Simulation summary

With DFT-PBEsol, we obtain for ordered GeHf0.5Ti0.5O3 (P4/mmm, #123) (at the lattice parameters of Sn2HfTiO6) an average electron effective mass of 0.26 m₀.

With MACE-MPA-0 (machine-learned potential), we obtain for LiLaSn2O6 (P4/mmm, #123) (remark: without LO-TO splitting) an ω_max(Γ) of 744 cm⁻¹.

With DFT-r2SCAN, we obtain for ZrSiC2 (P3m1, #156) (-1.6% (0001) biaxial strain) an average electron effective mass of 0.72 m₀.

With DFT-PBEsol, we obtain for LaVO3 (Pm-3m, #221) an electronic density of states near the Fermi level (within about 0.2 eV) of 0.545 states/eV per atom.

Calculations on a free-standing 2D crystal of Bi2Se3 with HSE06@PBE yield a calculated direct gap Eg,dir of 1.790 eV.

With PBE+D3(BJ), we obtain for ordered TiSnS3.5Se0.5 (P3m1, #156) (uniaxial [1-100] strain of +1.6%) a volume per atom of 21.1 Å3/atom.

Calculations on TaSi2CGe2 (P3m1, #156) with PET-OMAD-S (machine-learned potential) yield an E_form of 0.18 eV atom⁻¹.

With SevenNet-0 (machine-learned potential), we obtain for ordered In0.5Ga0.5 (R-3m, #166) an E_form of 0.06 eV atom⁻¹.